Calculations on LaAlO$_{3}$ in its perovskite form ((001) film at +3% biaxial strain, space group Imma, pseudocubic axes a ≤ b) with PBEsol on r²SCAN+rVV10 geometries (remark: not checked against measurements) yield an average a-axis dynamical effective charge of lanthanum of 4.49 e, an average Z*$_{bb}$(La) of 4.49 e, a mean lanthanum Born dynamical charge along c of 4.25 e, an average a-axis dynamical effective charge of aluminum of 2.96 e, an average Z*$_{bb}$(Al) of 2.96 e and a mean aluminum Born dynamical charge along c of 2.92 e.
Calculations on a Zn atom (bonded to 5 O; 3.31 Å from the defect) at interstitial H (charge -1; as a hydroxyl; nearest metals Zn at 2.4 Å, Zn at 2.5 Å, Ga at 2.8 Å, Ga at 2.9 Å and Zn at 2.9 Å) in a-In–Ga–Zn–O with cation ratio In:Ga:Zn = 1:3:6 with LAK on r²SCAN geometries (remark: such values missed their lab check; a learned potential made the glass; it may ionize in a larger cell; metals trap two of the electrons, and in HSE06 such forms are almost never as stable as charge +1) yield a ⁶⁷Zn C_Q of -16.6 MHz.
Calculations on NbCp adsorbed on Si-terminated NbSi2(10-12) with optB88-vdW//rev-vdW-DF2 (remark: the same calculation in rev-vdW-DF2 missed its lab check) yield a formation energy relative to Nb(s), CH$_{4}$(g) and H$_{2}$(g) of 3.32 eV.
With r²SCAN, we obtain for silicon at an interstitial site ($\mathrm{Si_{i}}$) in monoclinic hafnia (P2$_{1}$/c) a QTAIM charge of the Si atom with the defect in the +4 charge state of 3.29 e, a QTAIM charge of the Si atom with the defect in the +2 charge state of 2.05 e and a QTAIM charge of the Si atom with the defect in the 0 charge state of 0.87 e.
Calculations on the CHC/Ni(111) adsorption system with rev-vdW-DF2 yield a nearest-neighbour C_ads–Ni_surf distance of 1.81 Å, a d(C–C) in the adsorbate of 1.36 Å and a d_C–H of the adsorbed species of 1.10 Å.
Calculations on the perfect screw dislocation in ZnSe (F-43m) (Burgers vector 1/2⟨110⟩, line along ⟨110⟩, core structure: shuffle set, in the middle of a six-membered ring, dipole array with cores 20 Å apart) with dielectric-dependent r²SCAN hybrid on r²SCAN geometries (remark: the same calculation in HSE06 missed its lab check) yield a highest occupied electronic state referenced to the bulk valence band edge (bulk E$_{g}$ = 2.83 eV) of 0.14 eV and a lowest unoccupied state above the bulk valence band maximum, for a bulk band gap of 2.83 eV of 2.66 eV.
With LAK with a full core hole on r²SCAN geometries, we obtain for an O atom (of a hydroxyl; neighbours Ga at 1.91 Å (which has 5 O), Zn at 2.08 Å (5 O); H at 0.971 Å; 0.97 Å from the defect) at interstitial H (charge +1; as a hydroxyl; nearest metals Ga at 2.4 Å, Zn at 2.5 Å, Ga at 2.5 Å, Ga at 2.8 Å and In at 2.9 Å) in a-In–Ga–Zn–O with cation ratio In:Ga:Zn = 2:2:1 (1 eV broadening, energy scale calibrated to ZnO's measured peak) (remark: such values missed their lab check; a learned potential made the glass; includes a lasting rearrangement of the glass) an O K-edge XANES onset energy at σ = 0.25 Mb of 533.94 eV, an intensity-weighted mean energy of the O K-edge absorption (528–548 eV) of 539.80 eV, a X-ray absorption peak energy E$_{p}$ (O K edge, 1st of 2 peaks) of 536.1 eV and an energy of the 2nd of 2 maxima in the oxygen K-edge X-ray absorption spectrum of 543.1 eV.
Calculations on wurtzite AlN with Sc on 33.3% of the cation sites, with the dopants filling whole columns along c (stress-free, Al32Sc16N48 cell) with r²SCAN+rVV10 yield a lattice parameter a of 3.259 Å and a unit-cell edge c of 5.005 Å.
Calculations on the gas-phase oxidative addition PtCl2(CO)2 + H2 → PtH2Cl2(CO)2 with PBE0-D3(BJ)//ωB97X-D3(BJ) (remark: the same calculation in ωB97M-V missed its lab check on activation energies) yield an enthalpic barrier at 298 K from infinitely separated reactants along the singlet reaction path of 133.1 kJ mol⁻¹.
With r²SCAN+rVV10, we obtain for C on S's site in free-standing monolayer SnS (puckered) (remark: not checked against measurements) a formation energy when neutral (from graphite and α-S) of 4.67 eV.
With B2GP-PLYP-D3(BJ)//ωB97X-D3(BJ), we obtain for gaseous BrCN (name: cyanogen bromide) a vertical IP of 11.88 eV and an adiabatic ionization potential of 11.77 eV.
With HSE06-D3(BJ)//r²SCAN+rVV10 with a CCSD(T) cluster correction, we obtain for the etch step (*NH)(*O)2SiF + HF(g) + H2O(g) → (*NH)(*O)SiF2 + *OH + H2O(g) (HF breaking the Si-O back bond, with H2O as the proton's relay; NH in place of one of the site's O neighbours) on α-cristobalite SiO$_{2}$(101) slab terminated by 4.9 single Si–OH groups per nm² of surface (1.63 nm² cell) (remark: not checked against measurements; a better way to the gas may need less) an energy required to desorb the volatile reaction product of 0.69 eV.